First-principles data

- Al4 Ga1 Sb5 (space group Imm2, orthorhombic), +1% uniaxial strain along [010]: PBEsol distance from Al to its farthest first-shell neighbor 2.679 Å, average transverse strain -0.260 %
- Sn3PbGe4Si4 (space group Cm): vdW-DF-C09 computed band gap Eg 0.00 eV
- Mg1 Nb1 O6 Ta1 (space group P42nm, tetragonal), +0.75% biaxial strain in the (001) plane: PBEsol strain energy per atom 1.101 meV/atom, average in-plane stress (σxx + σyy)/2 (tensile > 0) 2.392 GPa
- O6 Pb2 Ti1 Zr1 (space group I4mm, tetragonal): PBE E_form -2.39 eV/atom